{"compound": "diamond cubic Si", "system": "Au-Ga pair (Au_Si–Ga_Si), +1 charge state, S = 1/2, symmetry close to Cs", "method": "r2SCAN on HSE06 geometries", "net spin on all the Au atoms [electrons]": 0.15, "net spin on all the Ga atoms [electrons]": 0.01, "net spin on all the Si atoms [electrons]": 0.84}